DFT results

With r2SCAN+rVV10, we obtain for CaAgBi (P6₃/mmc, No. 194) an ωp of 0.78 eV, a root mean square (RMS) electron velocity on the Fermi surface of 3.82 ×10⁵ m/s, a figure of merit ρ0λ of 350 ×10⁻¹⁶ Ω m², a ħω_p,min of 0.44 eV, a maximum plasma energy ħω_p of 0.90 eV and a resistivity–mean free path product along the best axis of 272 ×10⁻¹⁶ Ω m².
With r²SCAN, we obtain for SrRh2Sb (R-3m) an ωp of 3.36 eV, a root mean square (RMS) electron velocity on the Fermi surface of 4.30 ×10⁵ m/s, a figure of merit ρ0λ of 20.7 ×10⁻¹⁶ Ω m², a ħω_p,min of 0.92 eV, a maximum plasma energy ħω_p of 4.06 eV and a resistivity–mean free path product along the best axis of 14.4 ×10⁻¹⁶ Ω m².
With r²SCAN, we obtain for Hf₁₀Ga₆C (P-31m, No. 162) an ωp of 2.44 eV, a root mean square (RMS) electron velocity on the Fermi surface of 2.64 ×10⁵ m/s, a figure of merit ρ0λ of 24.4 ×10⁻¹⁶ Ω m², a ħω_p,min of 1.94 eV, a maximum plasma energy ħω_p of 3.20 eV and a resistivity–mean free path product along the best axis of 14.7 ×10⁻¹⁶ Ω m².
With r²SCAN, we obtain for Y₃Zn₄Al₇ (C2/m, No. 12) an ωp of 4.07 eV, a root mean square (RMS) electron velocity on the Fermi surface of 5.56 ×10⁵ m/s, a figure of merit ρ0λ of 17.9 ×10⁻¹⁶ Ω m², a ħω_p,min of 3.34 eV, a maximum plasma energy ħω_p of 4.72 eV and a resistivity–mean free path product along the best axis of 13.9 ×10⁻¹⁶ Ω m².
Calculations on GdPt4In (F-43m) with r²SCAN yield an ωp of 3.57 eV, a root mean square (RMS) electron velocity on the Fermi surface of 3.98 ×10⁵ m/s, a figure of merit ρ0λ of 16.2 ×10⁻¹⁶ Ω m² and a degree of spin polarization of the current of 6 %.
With r²SCAN, we obtain for Mg4Zn7 (C2/m) an ωp of 3.22 eV, a root mean square (RMS) electron velocity on the Fermi surface of 5.51 ×10⁵ m/s, a figure of merit ρ0λ of 28.5 ×10⁻¹⁶ Ω m², a ħω_p,min of 2.97 eV, a maximum plasma energy ħω_p of 3.55 eV and a resistivity–mean free path product along the best axis of 23.9 ×10⁻¹⁶ Ω m².
Calculations on BaNiNpSe₃ (Cmcm, No. 63) with r2SCAN+rVV10 yield an ωp of 1.32 eV, a root mean square (RMS) electron velocity on the Fermi surface of 2.09 ×10⁵ m/s, a figure of merit ρ0λ of 63.0 ×10⁻¹⁶ Ω m², a ħω_p,min of 0.63 eV, a maximum plasma energy ħω_p of 1.68 eV and a resistivity–mean free path product along the best axis of 38.5 ×10⁻¹⁶ Ω m².
Calculations on K₂TlNi₃F₁₂ (R-3m, No. 166) with r2SCAN+U yield an ωp of 0.33 eV, a root mean square (RMS) electron velocity on the Fermi surface of 2.05 ×10⁵ m/s, a figure of merit ρ0λ of 948 ×10⁻¹⁶ Ω m², a ħω_p,min of 0.05 eV, a maximum plasma energy ħω_p of 0.41 eV and a resistivity–mean free path product along the best axis of 640 ×10⁻¹⁶ Ω m².
With r²SCAN, we obtain for Hf₈C₃P₂N₃ (P-3m1, No. 164) an ωp of 3.06 eV, a root mean square (RMS) electron velocity on the Fermi surface of 5.17 ×10⁵ m/s, a figure of merit ρ0λ of 28.4 ×10⁻¹⁶ Ω m², a ħω_p,min of 1.13 eV, a maximum plasma energy ħω_p of 3.66 eV and a resistivity–mean free path product along the best axis of 20.1 ×10⁻¹⁶ Ω m².
Calculations on Ho2Co3Ga9 (Cmcm) with r²SCAN yield an ωp of 2.93 eV, a root mean square (RMS) electron velocity on the Fermi surface of 3.81 ×10⁵ m/s, a figure of merit ρ0λ of 23.4 ×10⁻¹⁶ Ω m², a ħω_p,min of 2.24 eV, a maximum plasma energy ħω_p of 3.28 eV and a resistivity–mean free path product along the best axis of 19.0 ×10⁻¹⁶ Ω m².
With r²SCAN, we obtain for Ba2CuGa7 (P4mm) an ωp of 4.62 eV, a root mean square (RMS) electron velocity on the Fermi surface of 7.18 ×10⁵ m/s, a figure of merit ρ0λ of 17.5 ×10⁻¹⁶ Ω m², a ħω_p,min of 3.11 eV, a maximum plasma energy ħω_p of 5.22 eV and a resistivity–mean free path product along the best axis of 13.7 ×10⁻¹⁶ Ω m².
With r²SCAN, we obtain for Sc₄Mg₅Ag₂ (P2/m, No. 10) an ωp of 3.25 eV, a root mean square (RMS) electron velocity on the Fermi surface of 3.35 ×10⁵ m/s, a figure of merit ρ0λ of 16.9 ×10⁻¹⁶ Ω m², a ħω_p,min of 2.69 eV, a maximum plasma energy ħω_p of 3.79 eV and a resistivity–mean free path product along the best axis of 13.5 ×10⁻¹⁶ Ω m².